Calculated properties

formula	symmetry	case	method	remark	principal ³¹P hyperfine value (smallest in size) [MHz]	principal ³¹P hyperfine value (middle in size) [MHz]	principal ³¹P hyperfine value (largest in size) [MHz]
zinc-blende indium phosphide	F-43m, no. 216	complex of a vacancy on the indium sublattice and a vacancy on the phosphorus sublattice, charge -1, spin 1/2, about C3v symmetry, nucleus: P with 4 In at 2.56 Å, 6.32 Å from the atom with the most spin, mean of 6 alike	HSE	this charge is never the stable one; the isotropic part lacks core polarization	9.36	9.43	15.2